Computed values

HISS predicts that an O vacancy with added S near the interface of SiO2 on the polar faces of 4H-SiC (0.9 Å inside the amorphous SiO2 layer from interface 1, which it forms with the Si face ((0001)) of 4H-SiC) (remark: one site in one model; shallow levels aren't counted) has a q (stable for all EF in the 4H-SiC gap) of 0.00 e.